{"formula": "InGaZnO4 quenched into the amorphous state at 270 K ps⁻¹", "case": "O atom (bonded to 1 In, 1 Ga and 1 Zn; 2.59 Å from the defect) at an O vacancy holding one H (charge -1; as H on metal; the missing O was bonded to 1 In, 1 Ga and 2 Zn; nearest metals Ga at 1.9 Å, Zn at 2.1 Å, In at 2.3 Å, Ga at 2.4 Å and Zn at 2.5 Å)", "xc": "HSE06 on r2SCAN geometries", "remark": "such values missed their lab check; a learned potential made the glass; metals trap two of the electrons, and in HSE06 such forms are almost never as stable as charge +1", "¹⁷O quadrupole coupling C_Q (eQV_zz/h) [MHz]": 5.08}